{"compound": "Na4AgCl5", "space_group": "R-3m", "method": "PET-MAD-S 1.6 (machine-learned potential)", "shear modulus (Hill average) [GPa]": 14.58, "Young's modulus (Hill average) [GPa]": 37.87, "Poisson's ratio (Hill average)": 0.298, "longitudinal speed of sound in a polycrystal [km/s]": 4.215, "transverse speed of sound in a polycrystal [km/s]": 2.260, "elastic Debye temperature [K]": 268.5}
{"compound": "Hf2PtSe4TeS", "space_group": "Cm", "method": "PET-OMat-S+D3(BJ) (machine-learned potential)", "shear modulus (Hill average) [GPa]": 22.64, "Young's modulus (Hill average) [GPa]": 56.28, "highest zone-centre vibration of the computed cell [cm⁻¹]": 314.1, "Poisson's ratio (Hill average)": 0.243}
{"compound": "VPd6CuAu", "space_group": "Cm", "method": "SevenNet-l3i5 (machine-learned potential)", "shear modulus (Hill average) [GPa]": 45.56, "Young's modulus (Hill average) [GPa]": 125.0, "highest zone-centre vibration of the computed cell [cm⁻¹]": 194.1, "energy of mixing from VPd6Au2 and VPd6Cu2 in the C2/m structure [meV/atom]": 7.259, "Poisson's ratio (Hill average)": 0.371, "longitudinal speed of sound in a polycrystal [km/s]": 4.378}
{"compound": "La2C2N4ClF", "space_group": "Pm", "method": "r2SCAN meta-GGA", "shear modulus (Hill average) [GPa]": 33.87, "Young's modulus (Hill average) [GPa]": 89.13, "Poisson's ratio (Hill average)": 0.316, "longitudinal speed of sound in a polycrystal [km/s]": 5.298, "transverse speed of sound in a polycrystal [km/s]": 2.749, "elastic Debye temperature [K]": 369.2}
{"compound": "NaIn2BiI6", "space_group": "R3", "method": "MACE-MPA-0 (machine-learned potential)", "shear modulus (Hill average) [GPa]": 2.78, "Young's modulus (Hill average) [GPa]": 7.66, "elastic constant C11 [GPa]": 16.00, "elastic constant C12 [GPa]": 11.53, "elastic constant C13 [GPa]": 8.39, "elastic constant C33 [GPa]": 10.90}
{"compound": "Co4Cu3", "space_group": "R-3m", "method": "PET-OMat-S (machine-learned potential)", "shear modulus (Hill average) [GPa]": 72.39, "Young's modulus (Hill average) [GPa]": 190.1, "elastic constant C11 [GPa]": 301.2, "elastic constant C12 [GPa]": 123.0, "elastic constant C13 [GPa]": 93.35, "elastic constant C33 [GPa]": 305.0}
{"compound": "Sr2LaAg6", "space_group": "P6/mmm", "method": "SevenNet-0 (machine-learned potential)", "shear modulus (Hill average) [GPa]": 18.16, "Young's modulus (Hill average) [GPa]": 48.44, "elastic constant C11 [GPa]": 92.88, "elastic constant C12 [GPa]": 57.59, "elastic constant C13 [GPa]": 29.65, "elastic constant C33 [GPa]": 52.19}
{"compound": "TaW2Mo", "space_group": "P4mm", "method": "EAM (force field)", "shear modulus (Hill average) [GPa]": 120.5, "Young's modulus (Hill average) [GPa]": 313.2, "elastic constant C11 [GPa]": 407.6, "elastic constant C12 [GPa]": 184.8, "elastic constant C13 [GPa]": 187.2, "elastic constant C33 [GPa]": 411.9}
{"compound": "Ba2Pt4InSn", "space_group": "P-3m1", "method": "SevenNet-0 (machine-learned potential)", "shear modulus (Hill average) [GPa]": 23.87, "Young's modulus (Hill average) [GPa]": 64.33, "elastic constant C11 [GPa]": 131.6, "elastic constant C12 [GPa]": 67.49, "elastic constant C13 [GPa]": 36.82, "elastic constant C33 [GPa]": 101.8}
{"compound": "In2Si2O7", "space_group": "C2/m", "method": "MACE-MPA-0 (machine-learned potential)", "shear modulus (Hill average) [GPa]": 60.15, "Young's modulus (Hill average) [GPa]": 158.2, "Poisson's ratio (Hill average)": 0.315, "longitudinal speed of sound in a polycrystal [km/s]": 6.793, "transverse speed of sound in a polycrystal [km/s]": 3.530, "elastic Debye temperature [K]": 507.6}
{"compound": "KRbNbBr2I4", "space_group": "C2", "method": "PET-OMAD-S (machine-learned potential)", "shear modulus (Hill average) [GPa]": 5.25, "Young's modulus (Hill average) [GPa]": 13.79, "highest zone-centre vibration of the computed cell [cm⁻¹]": 228.2, "energy of mixing from Rb2NbBr2I4 and K2NbBr2I4 in the C2/m structure [meV/atom]": 0.670, "Poisson's ratio (Hill average)": 0.312, "longitudinal speed of sound in a polycrystal [km/s]": 2.061}
{"compound": "La2Si2O7", "space_group": "P43212", "method": "GGA-PBEsol", "shear modulus (Hill average) [GPa]": 33.54, "Young's modulus (Hill average) [GPa]": 92.21, "elastic constant C11 [GPa]": 212.0, "elastic constant C12 [GPa]": 110.6, "elastic constant C13 [GPa]": 60.98, "elastic constant C33 [GPa]": 219.7}
{"compound": "Ca2WO5", "space_group": "C2", "method": "r2SCAN meta-GGA", "shear modulus (Hill average) [GPa]": 29.73, "Young's modulus (Hill average) [GPa]": 80.04, "Poisson's ratio (Hill average)": 0.346, "longitudinal speed of sound in a polycrystal [km/s]": 5.174, "transverse speed of sound in a polycrystal [km/s]": 2.512, "elastic Debye temperature [K]": 339.6}
{"compound": "Y2Ga2ICl7", "space_group": "P1", "method": "r2SCAN+rVV10", "shear modulus (Hill average) [GPa]": 4.72, "Young's modulus (Hill average) [GPa]": 12.13, "highest zone-centre vibration of the computed cell [cm⁻¹]": 287.8, "energy of mixing from YGaI4 and YGaCl4 in the C2/m structure [meV/atom]": 4.191, "Poisson's ratio (Hill average)": 0.285}
{"compound": "TaPdZn2", "space_group": "P4/mmm", "method": "SevenNet-0 (machine-learned potential)", "remark": "doubtful: it relaxed to a cell whose proportions differ from the given one's by over 8%", "shear modulus (Hill average) [GPa]": 32.93, "Young's modulus (Hill average) [GPa]": 92.74, "elastic constant C11 [GPa]": 189.9, "elastic constant C12 [GPa]": 148.4, "elastic constant C13 [GPa]": 161.5, "elastic constant C33 [GPa]": 200.1}
{"compound": "TaTi4C5", "space_group": "I4/m", "method": "PET-OMat-S (machine-learned potential)", "shear modulus (Hill average) [GPa]": 177.9, "Young's modulus (Hill average) [GPa]": 435.4, "elastic constant C11 [GPa]": 517.6, "elastic constant C12 [GPa]": 141.0, "elastic constant C13 [GPa]": 127.5, "elastic constant C33 [GPa]": 537.2}